With PET-OMat-S (machine-learned potential), we obtain for Fe5Si [P-3m1, #164] (ε_biax = -1% in the (0001) plane) a V/N of 11 Å3/atom.